## Ca2GeS4 [P21, No. 4]
GGA-PBEsol results
theoretical largest E_g near the Fermi energy: 2.301 eV
theoretical E_LUMO − E_HOMO: 2.301 eV

## delafossite copper indium oxide [R-3m, No. 166], arsenic replacing oxygen, 1/14 substitution
HSE results
theoretical largest E_g near the Fermi energy: 0.893 eV
theoretical E_LUMO − E_HOMO: 0.442 eV
total spin magnetic moment of the cell: 1 Bohr magnetons
highest spin magnetic moment among all atomic sites: 0.249 Bohr magnetons

## 2H-ScCuO2, selenium replacing oxygen, 1/16 substitution
HSE results
theoretical largest E_g near the Fermi energy: 3.182 eV
theoretical E_LUMO − E_HOMO: 3.182 eV
experiment: undoped ScCuO2 (phase not stated): band gap = 3.5 eV

## HZnOF [Pnma, No. 62], mercury replacing zinc, 1/8 substitution
GGA-PBEsol results
theoretical largest E_g near the Fermi energy: 1.879 eV
theoretical E_LUMO − E_HOMO: 1.879 eV
experiment: undoped HZnOF (Pna21): optical gap = 3.6 eV (298 K, direct transition assumed in Tauc analysis, UV-Vis Tauc plot)

## ZnAlAsSe [R3m, No. 160], phosphorus replacing selenium, 1/7 substitution
TASK results
theoretical largest E_g near the Fermi energy: 3.041 eV
theoretical E_LUMO − E_HOMO: 0.000 eV

## W2Se3Te [P2/m], Sb substituting for Te, 1 in 4
HSE06+D3(BJ) results
theoretical largest E_g near the Fermi energy: 1.129 eV
theoretical E_LUMO − E_HOMO: 0.000 eV

## LiZn2GaSe4 [I-42m], neutral Ga-on-Li antisite, 40-atom cell
HSE results
theoretical largest E_g near the Fermi energy: 1.686 eV
theoretical E_LUMO − E_HOMO: 0.980 eV

## brownmillerite Sr2In2O5 [Ima2, No. 46], sulfur replacing oxygen (site 1 of 3), 1/20 substitution
TASK results
theoretical largest E_g near the Fermi energy: 2.398 eV
theoretical E_LUMO − E_HOMO: 2.398 eV

## Na3Ba3SbBi2 [P31m], neutral Bi interstitial, 27-atom cell
r²SCAN results
remark: doubtful
theoretical largest E_g near the Fermi energy: 0.625 eV

## SrH2S2 [P-3m1], neutral S vacancy, 45-atom cell
r2SCANh results
theoretical largest E_g near the Fermi energy: 4.494 eV
theoretical E_LUMO − E_HOMO: 4.494 eV

## Sn2Ge3SiN8 [R3m], neutral H interstitial, 28-atom cell
AM05 results
theoretical largest E_g near the Fermi energy: 1.514 eV
theoretical E_LUMO − E_HOMO: 0.000 eV

## tetragonal germanium disulfide [I-42d, No. 122], neutral hydrogen interstitial, calculated in a cell of 30 atoms
GGA-PBEsol results
theoretical largest E_g near the Fermi energy: 1.624 eV
theoretical E_LUMO − E_HOMO: 0.161 eV
experiment: undoped GeS2 (amorphous, glass): optical gap = 3.2 eV (approximate)

## Ni2SiO4 [Fd-3m], Li substituting for Si, 1 in 4
HSE results
theoretical largest E_g near the Fermi energy: 1.896 eV
theoretical E_LUMO − E_HOMO: 0.000 eV
total spin magnetic moment of the cell: 13 Bohr magnetons
highest spin magnetic moment among all atomic sites: 1.710 Bohr magnetons

## Mg2CdZn4O7 [R3m], neutral Zn vacancy (site 3 of 4), 42-atom cell
GGA-PBEsol results
remark: doubtful: the moment doesn't fit the electron count, so bands are partly filled on this k-mesh
theoretical largest E_g near the Fermi energy: 0.387 eV
theoretical E_LUMO − E_HOMO: 0.000 eV

## Pt2S3Se, vanadium replacing platinum (site 3 of 3) in a sheet, 1/12 substitution
HSE results
theoretical largest E_g near the Fermi energy: 1.467 eV
theoretical E_LUMO − E_HOMO: 1.467 eV
total spin magnetic moment of the cell: 1 Bohr magnetons
highest spin magnetic moment among all atomic sites: 1.093 Bohr magnetons

## Ba2SrCaS4 [P2/m, No. 10]
AM05 results
theoretical largest E_g near the Fermi energy: 2.138 eV
theoretical E_LUMO − E_HOMO: 2.138 eV

## CdZn7S6Te2 [Cm], neutral Cd interstitial, 32-atom cell
r2SCAN50+SOC results
theoretical largest E_g near the Fermi energy: 3.057 eV
theoretical E_LUMO − E_HOMO: 3.057 eV

## antarcticite (CaH12O6Cl2)
HISS results
theoretical largest E_g near the Fermi energy: 7.166 eV
theoretical E_LUMO − E_HOMO: 7.166 eV

## M-type lutetium tantalate [C2/c, No. 15], nickel replacing tantalum, 1/4 substitution
CAM-B3LYP results
remark: doubtful
theoretical largest E_g near the Fermi energy: 3.648 eV

## In2GaAlS6 [C2/c, No. 15]
r2SCAN+SOC results
theoretical largest E_g near the Fermi energy: 1.742 eV
theoretical E_LUMO − E_HOMO: 1.742 eV

## NaRhSe2 [R-3m, No. 166], neutral rhodium-on-selenium antisite, calculated in a cell of 28 atoms
HSE results
remark: doubtful
theoretical largest E_g near the Fermi energy: 1.547 eV

## bridgmanite (MgSiO3) [Pnma], C substituting for O (4-fold site), 1 in 24
DD-r2SCANH results
theoretical largest E_g near the Fermi energy: 5.213 eV
theoretical E_LUMO − E_HOMO: 5.213 eV
total spin magnetic moment of the cell: 2 Bohr magnetons
highest spin magnetic moment among all atomic sites: 1.073 Bohr magnetons
experiment: undoped MgSiO3 (enstatite, Pbca): band gap = 8.8 eV (300 K, normal-incidence specular reflectance)

## Zr3TiO8 [P-43m, No. 215], nitrogen replacing oxygen (4-fold site), x_N = 12.5%
M08-SO results
theoretical largest E_g near the Fermi energy: 3.758 eV
theoretical E_LUMO − E_HOMO: 0.000 eV
total spin magnetic moment of the cell: 1 Bohr magnetons
highest spin magnetic moment among all atomic sites: 0.580 Bohr magnetons

## Sr3Sn12P2Se13 [P1, No. 1], dopants far apart
LDA results
theoretical largest E_g near the Fermi energy: 0.233 eV
theoretical E_LUMO − E_HOMO: 0.000 eV